DFT results

With PBEsol, we obtain for wolframite-type magnesium tungstate (space group P2/c) (remark: doubtful) a hole mass (harmonic mean over directions) of 2.443 m_e.
Calculations on a 2D sheet of WMo4S10 (space group Cm) (number of layers: 1) with r2SCAN+D3(BJ) (remark: doubtful) yield a hole mass (harmonic mean over directions) of 2.750 m_e.